First-principles data

MoZr2O7 in P-1 by r2SCAN+rVV10 => net magnetic moment μ 0.00 μB per atom
Sn3SbAs in C2/c by r2SCAN+rVV10 => average volume per atom 27.1 Å³ per atom
NbTiAgO5 in P-1 by r²SCAN => average volume per atom 12.7 Å³ per atom
AgInSe2 in P3m1 by AFQMC on cohesion (with the RPA's size correction) => AFQMC cohesive energy 3.14 eV atom⁻¹, correlation share of E_coh 50 % [experiment: AgInSe2 (I-42d): cohesive energy 3.122 eV per atom (heat of atomization)]